DFT results

rVV10 predicts that the tantalum tin platinum sulfide TaSnPtS6 (space group #8) has an average DOS within approximately ±0.2 eV of the Fermi level of 0.379 states/eV per atom.
DFT (PBEsol) predicts that the (100) surface of Na2Fe2OSe2 (space group I4/mmm) (4.0 Å film) has an average DOS within approximately ±0.2 eV of the Fermi level of 0.267 states/eV per atom, a spin polarization near E_F of -63.95 % and a largest atomic spin magnetic moment of 3.179 Bohr magnetons.
HSE06 hybrid DFT predicts that the ZrPS(100) surface (space group #129) (film thickness 7.1 Å) (remark: doubtful: this k-mesh is coarse for a metal) has an ionization energy of 4.87 eV.
DFT-LDA gives the Al3GaPSb3(11-20) surface (space group #160) (film thickness 10.6 Å) (remark: doubtful: it includes the strain energy of another functional's geometry) a surface formation energy of 0.65 J/m2.
r2SCAN meta-GGA gives NaMoF6 (space group Fm-3m) a lattice parameter a of 8.305 Å, a volumetric mass density of 2.701 g/cm³, a mean nearest-neighbor separation of 1.933 Å and a minimum nearest-neighbour distance of 1.886 Å. Experiment gives NaMoF6 (Fm-3m) a = 8.15 Å (cubic, NaSbF6 type, X-ray powder diffraction).
r2SCAN meta-GGA predicts that the (0001) surface of Au7In6Sb2 (space group P-3m1) (18.7 Å film) has a calculated band-gap energy of 0.00 eV.
r2SCAN+D3(BJ) predicts that Nb2Hf2SeS3Te4 (space group #1) has an average nearest-neighbor distance around S (CN = 3) of 2.490 Å.
mBEEF gives tellurium replacing selenium (Te_Se) in Th2N2Se (space group #164) (1 of 6 replaced) (remark: doubtful: it includes the strain energy of another functional's geometry) a substitution energy E_sub of 1.18 eV.